First-principles data

We ran HSE06//r²SCAN+rVV10 on partially F-substituted Ge(100)-(2×1) with one OH and one H per dimer and all OH on the same side of the row, 3.1 OH nm⁻² exchanged for F (1.28 nm² cell) (remark: r2SCAN+rVV10 missed its lab check on level shifts) and found that its surface-modification-induced change in vacuum level relative to the electrostatic potential at the slab center is 1.03 eV.